Computed values

clean GaAs(110) surface after uptake of 3.0 Cl atoms/nm², 1.35 nm² cell | r2SCAN+rVV10 (remark: a rebuilt layer, which a real surface needn't reach; this method missed its lab check on level shifts) | ΔE_vac vs. the unmodified surface (referenced to the potential deep in the slab) 0.62 eV
silicon (100)-(2×1) surface with one NH2 group and one hydrogen atom per dimer and the groups lined up on one side of the row, band of the antisymmetric N-H stretch of NH2 bonded to Si (4 modes per cell) at the reacting site before the step N-H* + HfCl4 → N-HfCl3* + HCl, 1.2 nm² cell | PBEsol (remark: not checked against measurements; rough, from few k-points) | total in-plane IR intensity per cell (both components added) 270 km/mol
gas-phase ion-pair formation e⁻ + PN → P⁻ + N⁺ + e⁻, parent molecule: phosphorus mononitride | r2SCAN-D4//ωB97X-D3(BJ) (remark: not checked against measurements) | thermodynamic threshold energy at 0 K 19.92 eV
perovskite-phase CaTiO3, (111) film clamped to the lattice of SrRuO3, space group Pc, pseudocubic axes a ≤ b ≤ c | LDA (remark: the same calculation in PBEsol on the r2SCAN+rVV10 structure missed its lab check) | ε∞,aa 6.25 | ε^∞_bb 6.25 | optical permittivity ε∞ along c 6.11
gas-phase dissociative ionization e⁻ + Ir(allyl)(CO)3 → Ir(CO)3 + allyl⁺ + 2 e⁻ | B2GP-PLYP-D3(BJ)//ωB97X-D3(BJ) (remark: not checked against measurements) | thermodynamic threshold energy at 0 K 11.03 eV
reaction Ru(CO)4* → Ru(CO)3* + CO* on Al-terminated RuAl(100) precovered with 3.7 C2H5 per nm², 1.07 nm² cell | r2SCAN+rVV10//rev-vdW-DF2 (remark: the same calculation in rev-vdW-DF2 missed its lab check on clean surfaces' barriers; it may split as it lands; the layer rearranges into a higher form than its reference, and a lower one may exist) | energy barrier for the surface reaction from the adsorbed initial state 0.09 eV
free-standing (0001) film of 5 cation layers cut from layered hexagonal (P63/mmc) AlN, indexed on a 3.3 × 3.3 × 4.1 Å cell, bare | r2SCAN+rVV10 (remark: not checked against measurements) | specific surface energy (mean of both faces) 1.18 J/m² | E − E_bulk(wurtzite, P63mc) 486.6 meV per cation | energy of the crystal that it was cut from relative to the bulk wurtzite (P63mc) phase 211.8 meV per cation | magnitude of the vacuum-level step across the film 0.00 eV
β-Si3N4(0001) with 6.0 NH2 and 6.0 NH per nm², Si atom (bonded to 4 F, and to N of the surface) of intact adsorbed SiF4, coverage 0.67 per nm² | HSE06 ΔSCF on r2SCAN+rVV10 geometries (remark: not checked against measurements) | Si 2p3/2 core-level shift with respect to Si bound to 4 F atoms in gaseous SiF4 -4.18 eV
F2 on amorphous HfO2 with 6.7 OH/nm², coverage 0.84 per nm², reacted: split into 2 × F (on Hf), 1 F-F bond opened | rev-vdW-DF2//r2SCAN+rVV10 (remark: not checked against measurements; one small patch, and a learned potential made the glass) | reactive chemisorption energy, gas-phase reference (negative = exothermic) -3.79 eV
otherwise H-covered Ge(001)-2×1 at ε∥ = −3.0%, reaction Cl* + H* → HCl(g) (recombinative desorption) at neighbouring atoms of two dimers in one row (Ge-Cl and Ge-H), 2.41 nm² cell | transition-state theory on HSE06-D3(BJ)//r2SCAN+rVV10 with a ωB97M-V cluster correction (remark: r2SCAN+rVV10 missed its lab check on barriers; a lower path may exist; the products lie above the transition state; the saddle may be that of another motion) | log10(k/s⁻¹) at 300 °C -3.7 | log10(k/s⁻¹) at 400 °C -1.0 | log10(k/s⁻¹) at 500 °C 1.0
monolayer MoS2, after adsorbing 5.7 H per nm², reaction 1/2 H2(g) → H(surface), 1.40 nm² cell | HSE06//r2SCAN+rVV10 (remark: not checked against measurements; this coverage is unstable against its neighbours, or a lower structure was missed) | cumulative average reaction energy up to this coverage, starting from zero 1.38 eV | mean reaction energy between 2.9 nm⁻² and this coverage 1.17 eV
O-decorated (10-13)[1-210] symmetric tilt grain boundary in hcp Ru, interstitial, 1.5 solute atoms per nm² | PBEsol + Landauer transport (remark: the same calculation in r2SCAN missed its lab check on pure metals' clean boundaries; may not be converged) | ΔγGB (specific resistance change from the clean GB) 0.056 fΩ m² | RA 0.377 fΩ m² | mean probability of electron backscattering at the interface 39.7 % | area-normalized Landauer conductance 1.055 ×10¹⁵ S/m²
oxygen vacancy in amorphous In–Ga–Zn–O (In:Ga:Zn = 3:2:1), 174-atom sample no. 1 | HSE06 + transition-state theory with r2SCAN prefactors (remark: a learned potential made the glass; not checked against measurements) | log10 of the defect diffusion coefficient in cm²/s at 100 °C, with the Fermi level at the CBM and trapping at charge 0 -20.5 | log10 of the defect diffusion coefficient in cm²/s at 200 °C, with the Fermi level at the CBM and trapping at charge 0 -16.2 | log10 of the defect diffusion coefficient in cm²/s at 300 °C, with the Fermi level at the CBM and trapping at charge 0 -13.4 | log10 of the defect diffusion coefficient in cm²/s at 400 °C, with the Fermi level at the CBM and trapping at charge 0 -11.5
gaseous CF2ClI, name: chlorodifluoroiodomethane | r2SCAN-D4//ωB97X-D3(BJ) | adiabatic ionization potential 9.84 eV
titanium trialuminide (space group I4/mmm), Zn diffusing by the vacancy mechanism, on Al's site, paired with a vacancy of Al | r2SCAN (remark: this method missed its lab check; an upper bound) | activation energy of diffusion at a fixed vacancy concentration 0.97 eV
reaction Mo(OH)* → Mo* + OH* on Mo/N-terminated β-Mo2N(001) | r2SCAN+rVV10//rev-vdW-DF2 (remark: the same calculation in rev-vdW-DF2 missed its lab check) | energy barrier for the surface reaction from the adsorbed initial state 0.93 eV
H⁻ production by DEA to gas-phase CF3CHO with CF3CO as the neutral fragment, parent molecule: trifluoroacetaldehyde | PBE0-D3(BJ)//ωB97X-D3(BJ) (remark: not checked against measurements) | thermodynamic threshold energy at 0 K 3.20 eV
W (space group Im-3m), in shear on (112) along [11-1], other stresses relaxed | r2SCAN | strain along the plane normal under 1.4% shear 0.1 % | strain along the plane normal under 3.5% shear 0.2 % | strain along the plane normal under 7% shear 0.7 % | strain along the plane normal under 10.5% shear 1.5 % | strain along the plane normal under 14% shear 2.4 % | strain along the plane normal under 17.5% shear 3.2 %
Cl on Se's site beside Cl on Se's site in the same plane in free-standing monolayer 2H-WSe2 | r2SCAN+rVV10 + SOC (remark: such values missed their lab check) | (+/2+) level relative to the valence band maximum -0.09 eV | (+/2+) level's depth below the conduction band minimum 1.50 eV | position of the +2/+1 defect transition level relative to E_vac -5.18 eV | (0/+) level relative to the valence band maximum 0.65 eV | (0/+) level's depth below the conduction band minimum 0.77 eV | position of the +1/0 defect transition level relative to E_vac -4.44 eV
isolated neutral Kr–Pb diatomic system, lowest electronic state found, head-on collision, by centre-of-mass energy | scalar-relativistic PBE0 (remark: not checked against measurements) | turning-point distance for a collision energy of 300 eV 0.976 Å | turning-point distance for a collision energy of 1000 eV 0.722 Å | turning-point distance for a collision energy of 3000 eV 0.524 Å
O interstitial in an amorphous In-Zn mixed oxide (In:Zn = 1:2 by moles of metal), mean over sites | HISS (remark: a learned potential made the glass; not checked against measurements, and a related check on crystals missed) | (2−/0) level's depth below the conduction band minimum 1.06 eV | (2−/0) level relative to the valence band maximum 1.89 eV
hydroxylated monoclinic ZrO2(-111) facet bearing 4.5 bridging OH groups per square nanometer, bis(ethylcyclopentadienyl)ruthenium adsorbed on a full inhibitor layer of (dimethylamino)trimethylsilane (bound by SiMe3(NMe2) + H* → SiC3H9* + C2H7N; 3.0 per nm²), less one molecule per cell,, 1.33 nm² cell, gas at 10 Pa | transition-state theory on r2SCAN+rVV10 (remark: not checked against measurements; with estimated vibrations) | log10 θeq of the intact molecule at 250 °C, neglecting reactions -5.1
the reaction CH3C(CH3)NC(CH3)NC(CH2)CH2* → CH3C(CH2)NC(CH3)NC(CH2)CH2* + H* on Cu(111) | harmonic transition-state theory on rev-vdW-DF2 (remark: this method missed its lab check on barriers) | log10 of the rate constant of the forward reaction in s⁻¹ at 200 °C 6.8 | log10 of the rate constant of the forward reaction in s⁻¹ at 300 °C 7.7 | log10 of the rate constant of the forward reaction in s⁻¹ at 400 °C 8.3 | base-10 logarithm of the per-site reverse rate constant in s⁻¹ at 300 °C and unit coverages 8.5
Mo-Zn compound MoZn6 (space group Fm-3m) | rev-vdW-DF2 | atomic volume 16.1 Å³ per atom